Computed values

DFT-r2SCAN gives SnWO4 (P213) a calculated density of 6.07 g/cc and a cohesive energy (E_coh) of 5.74 eV/atom. VASP (PBEsol) predicts that germanium alloyed with 10% silicon and grown at 425 °C with 10^15.2 zinc atoms per cubic centimeter has a log₁₀ of the hole density in cm⁻³ of 18.86 and an acceptor energy level of 0.0263 eV.